Simulation summary

According to MACE-MPA-0 (machine-learned potential), NdSe (space group Fm-3m) (on the lattice of NdTe) has a shear modulus (Hill average) of 15.80 GPa, a Young's modulus (Hill average) of 39.93 GPa, an elastic constant C11 of 67.38 GPa, an elastic constant C12 of 8.53 GPa, an elastic constant C44 of 10.14 GPa and a Poisson's ratio (Hill average) of 0.264.
At the PET-OMat-S (machine-learned potential) level, Pt2Ni2SiGe3 (space group Pm) (+3.6% uniaxial strain along [010]) shows an energy relative to the unstrained cell of 3.726 meV/atom and a uniaxial stress, positive in tension of 2.351 GPa.
At the GGA-PBEsol level, hexagonal TiNbN2 (space group P-6m2, #187) shows a density of states within about 0.2 eV of the Fermi level of 0.610 states/eV per atom and a mean Fermi velocity of 2.444 10⁵ m/s.
According to GGA-PBEsol, LiPbN (space group P42/mmc) (remark: without LO-TO splitting) has a top optical phonon of 752 cm-1.
According to DFT-LDA, trigonal InGaAsSb (space group P3m1, #156) (under biaxial strain of -2.4% in the (0001) plane) has a density of states within about 0.2 eV of the Fermi level of 0.156 states/eV per atom and a mean Fermi velocity of 3.475 10⁵ m/s.
According to rigid-ion Morse (force field), tetragonal zirconium oxide (space group P4_2/nmc, #137) (remark: doubtful: this method may have relaxed the cell to another structure than the given one) has a shear modulus (Hill average) of 161.9 GPa, a Young's modulus (Hill average) of 412.3 GPa, an elastic constant C11 of 506.8 GPa, an elastic constant C12 of 284.6 GPa, an elastic constant C13 of 118.3 GPa and an elastic constant C33 of 673.1 GPa. When it is measured, the Young's modulus is 210 GPa (tetragonal, ceramic, approximate value, Y2O3-stabilised). When ZrO2 (phase not stated) is measured, the shear modulus is 95 GPa (ceramic, 298 K, dense, CaO-stabilised).
At the GGA-PBE level, monoclinic CoAuSe4 (space group P2_1/c, #14) (under biaxial strain of +1% in the (001) plane) shows a density of states within about 0.4 eV of the Fermi level of 0.539 states/eV per atom, an energy relative to the unstrained cell of 1.473 meV/atom and a mean in-plane stress, positive in tension of 1.226 GPa.
At the GGA-PBEsol level, hexagonal dicobalt silicide (space group P6_3/mmc, #194) (constrained to the Pd2Si lattice) shows a density of states within about 0.2 eV of the Fermi level of 1.827 states/eV per atom, a spin polarisation near the Fermi level of -62.31 % and a largest spin moment on one atom of 1.334 μB.
At the rigid-ion Morse (force field) level, monoclinic GeSi3O8 (space group C2/m, #12) (under biaxial strain of +0.8% in the (001) plane) shows a volume of 8.7 Å³/atom.
According to GGA-PBEsol, tetragonal Ti2CN (space group P4/mmm, #123) has a volume of 9.6 Å³/atom.
According to GGA-PBE, tetragonal HfZr3O8 (space group P-4m2, #115) (+3.6% strain applied along the [001] axis) has a mean transverse strain of -0.319 %.
According to HSE06@PBE, orthorhombic Ga2AlNP2 (space group Imm2, #44) (under 5 GPa) has a calculated band gap of 1.20 eV.
According to WC, fluorite-type LuH2 (space group Fm-3m) (+1% biaxial strain in the (111) plane, other dimensions held) has a density of states within about 0.2 eV of the Fermi level of 0.196 states/eV per atom and a mean Fermi velocity of 7.109 10⁵ m/s.
According to PW91, cubic PdCd3 (space group Pm-3m, #221) (+3% strain applied along the [001] axis) has a density of states within about 0.2 eV of the Fermi level of 0.317 states/eV per atom, a mean Fermi velocity of 11.52 10⁵ m/s, an energy relative to the unstrained cell of 1.718 meV/atom and a uniaxial stress, positive in tension of 1.022 GPa.
According to GGA-PBEsol, monoclinic Ge2SnSiO8 (space group Pm, #6) (under biaxial strain of -1% in the (001) plane) has a hole mass (harmonic mean over directions) of 1.451 m_e, an energy relative to the unstrained cell of 2.269 meV/atom and a mean in-plane stress, positive in tension of -3.537 GPa.
At the MACE-MPA-0 (machine-learned potential) level, orthorhombic Mn3B (space group Cmcm, #63) shows a shear modulus (Hill average) of 131.4 GPa, a Young's modulus (Hill average) of 329.8 GPa, a Poisson's ratio (Hill average) of 0.255, a longitudinal speed of sound in a polycrystal of 7.224 km/s, a transverse speed of sound in a polycrystal of 4.141 km/s and an elastic Debye temperature of 646.2 K.